{"formula": "Ni4Ga4SiGe", "sg": "C2/m, #12", "xc": "SevenNet-0 (machine-learned potential)", "volume [Å³ per atom]": 14}
{"formula": "In2Ga2SSe3", "sg": "Pm, #6", "xc": "rVV10", "lowest optical phonon at the zone centre (negative if imaginary) [cm⁻¹]": 45.44}
{"formula": "ScInGa2N4", "sg": "I-4, #82", "xc": "PBEsol", "lowest optical phonon at the zone centre (negative if imaginary) [cm⁻¹]": 157.5, "mean electronic relative permittivity": 6.696, "long-wavelength refractive index (mean over directions)": 2.588, "birefringence (extraordinary less ordinary index)": -0.041}
{"formula": "AsOF", "sg": "Pna21, #33", "xc": "HSE06+D3(BJ)", "calculated smallest direct gap [eV]": 5.628}
{"formula": "K2SbO3F", "sg": "I4mm, #107", "xc": "HLE16", "mean electron mass [electron masses]": 0.54}
{"formula": "Cu3Al5", "sg": "P-6m2, #187", "xc": "BEEF-vdW", "volume [Å³ per atom]": 15}
{"formula": "double perovskite K2LiAlH6", "case": "-0.8% (001) biaxial strain", "xc": "r2SCAN+D3(BJ)-ATM", "volume [Å³ per atom]": 11}
{"formula": "SrMg4", "sg": "I4/m, #87", "xc": "WC", "density of states within about 0.2 eV of the Fermi level [states/eV per atom]": 0.496}
{"formula": "HfZrP2S2", "sg": "Imm2, #44", "xc": "r2SCAN", "density of states within about 0.2 eV of the Fermi level [states/eV per atom]": 0.160}
{"formula": "CsAgSi2", "sg": "P42/mmc, #131", "xc": "r2SCAN+D3(BJ)", "energy of formation [eV per atom]": 0.6}
{"formula": "WSi2C3", "sg": "P63mc", "xc": "r2SCAN", "calculated band gap [eV]": 0.0}
{"formula": "Cd2Zr3O8", "sg": "C2/m", "case": "-2.4% uniaxial strain along [001], other dimensions held", "xc": "r2SCAN", "lowest optical phonon at the zone centre (negative if imaginary) [cm⁻¹]": 89.22, "mean electronic relative permittivity": 4.151, "long-wavelength refractive index (mean over directions)": 2.038}
{"formula": "Cd3Sc3Sb3SeS2", "sg": "Cm, #8", "xc": "LDA", "mean electron mass [electron masses]": 0.19}
{"formula": "zinc-blende AlN", "case": "+1.2% shear, axes [001] and [110]", "xc": "BEEF-vdW", "energy relative to the unstrained cell [meV/atom]": 0.883, "shear stress [GPa]": 2.202}
{"formula": "Ir2AsPO8", "sg": "Imm2, #44", "xc": "PBEsol", "net moment [μB per atom]": 0.1}
{"formula": "TeS2", "sg": "P-3m1, #164", "xc": "evGW0@r2SCAN", "calculated band gap [eV]": 0.6}
{"formula": "InGaPAs", "sg": "P2221", "xc": "SCAN", "remark": "doubtful: it includes the strain energy of another functional's geometry", "energy of formation [eV per atom]": -0.3}
{"formula": "NaPtO6I", "sg": "P312, #149", "xc": "r2SCAN", "calculated smallest direct gap [eV]": 2.688}
{"formula": "laitakarite (Bi4Se3)", "sg": "R-3m", "case": "-4.5% uniaxial strain along [1-100], other dimensions held", "xc": "r2SCAN+D3(BJ)", "lowest optical phonon at the zone centre (negative if imaginary) [cm⁻¹]": 24.11}
{"formula": "Cs2SrSn2Se2S2", "sg": "C2/m", "xc": "PBEsol", "remark": "doubtful", "static permittivity": 14}
{"formula": "CdIrF6", "sg": "R-3, #148", "xc": "PBEsol+SOC", "net moment [μB per atom]": 0.0}
{"formula": "InGaBi2", "sg": "P3m1, #156", "xc": "PET-OMAD-S (machine-learned potential)", "elastic constant C44 [GPa]": 12.77, "Poisson's ratio (Hill average)": 0.323, "longitudinal speed of sound in a polycrystal [km/s]": 2.780, "transverse speed of sound in a polycrystal [km/s]": 1.421, "elastic Debye temperature [K]": 145.2}
{"formula": "HfTa3Nb4", "sg": "P4/mmm, #123", "xc": "PBEsol", "lattice constant a [Å]": 4.662, "lattice constant c [Å]": 6.623, "density [g/cm³]": 12.61, "mean distance to the nearest neighbour [Å]": 2.845}
{"formula": "L12 TiCo3", "sg": "Pm-3m", "case": "+1.5% biaxial strain in the (001) plane, other dimensions held", "xc": "LDA (VWN)", "density of states within about 0.2 eV of the Fermi level [states/eV per atom]": 1.388, "mean Fermi velocity [10⁵ m/s]": 2.171, "spin polarisation near the Fermi level [%]": -52.64, "largest spin moment on one atom [μB]": 1.032}
{"formula": "K3AlGa2O6", "sg": "C2/m, #12", "xc": "PBEsol+D3(BJ)", "remark": "doubtful: it includes the strain energy of another functional's geometry", "energy of formation [eV per atom]": -2.3}
{"formula": "Zr3In3Al2", "sg": "P-62m, #189", "xc": "HSE06", "lowest optical phonon at the zone centre (negative if imaginary) [cm⁻¹]": 79.87}
{"formula": "SrCa3Te3S", "sg": "Amm2, #38", "xc": "PET-MAD-S 1.6 (machine-learned potential)", "bulk modulus [GPa]": 42}
{"formula": "Mg3PtAl3Ge2", "sg": "P-62m, #189", "xc": "r2SCAN-L", "energy of formation [eV per atom]": -0.4}
{"formula": "K2Cd2STe2", "sg": "C2/m", "xc": "PET-OMAD-S (machine-learned potential)", "volume [Å³ per atom]": 32}
{"formula": "TaNi5", "sg": "Cmmm, #65", "xc": "r2SCAN", "lowest optical phonon at the zone centre (negative if imaginary) [cm⁻¹]": 150.4}
{"formula": "InGa3NAs3", "sg": "Pm, #6", "xc": "rSCAN", "remark": "doubtful: it includes the strain energy of another functional's geometry", "energy of formation [eV per atom]": -0.3}
{"formula": "CsK3Au2As2", "sg": "Pm", "xc": "PBEsol", "energy of formation [eV per atom]": -0.5}